DFT results

VNiO₄ in C2/m, No. 12 by DFT-HSE06 (remark: the magnetic order is undecided) => net moment 0.17 μB per atom
Ta₄N₅ in I4/m, No. 87 by DFT (LDA) => net moment 0.00 μB per atom
Zr6FeGa2 in P-62m by DFT-r2SCAN => net moment 0.00 μB per atom
CrLiP₂O₇ in C2, No. 5 by r2SCAN+U => net moment 0.00 μB per atom